DFT results

We ran r2SCAN+rVV10 on the band of the rock of CH3 bonded to Si (the higher in wavenumber of 2 such; 2 modes per cell) at the reacting site after the step O-H* + SiMe3(OEt) → O-SiMe2(OEt)* + CH4 on a-SiO₂ terminated by OH at an areal density of 4.1 nm⁻² (slab model with a cell area of 1.5 nm²) (remark: not checked against measurements; one small patch, and a learned potential made the glass; the product may have lower forms) and found that its infrared intensity per cell for polarization perpendicular to the surface is 45 km/mol.

We ran PBEsol on the band of the antisymmetric Ge-H stretch of GeH3 bonded to Si (4 modes per cell) at the reacting site after the step Ge2H6(g) → GeH3* + GeH3* (at two neighbouring top atoms (bare Si and bare Si)) on otherwise hydrogen-terminated Si(111) surface (slab model with a cell area of 1.2 nm²) (remark: not checked against measurements; the product may have lower forms) and found that its infrared intensity per cell for polarization perpendicular to the surface is 1.2 km/mol.